DFT results

Calculations on holes in Ba2MgSi2O7 (C2/c) with HSE06+SOC yield a highest power factor over relaxation time (300 K) of 7.7 ×10¹⁰ W/(m K² s), a highest power factor over relaxation time (600 K) of 11 ×10¹⁰ W/(m K² s) and a highest power factor over relaxation time (900 K) of 12 ×10¹⁰ W/(m K² s).

Calculations on Ga1 O4 P1 (No. 20) with r2SCAN (remark: signs depend on the cell's orientation) yield a second-harmonic coefficient (d14) of -0.68 pm/V.